crystal, symmetry, system, method, calculated widest gap near the Fermi level [eV], calculated gap between filled and empty levels [eV]
monoclinic ordered Hg0.5Zn0.5Se0.5Te0.5, #3, "neutral Te vacancy (next to 1 Hg and 3 Zn), 24-atom cell", rSCAN, 0.491, 0.491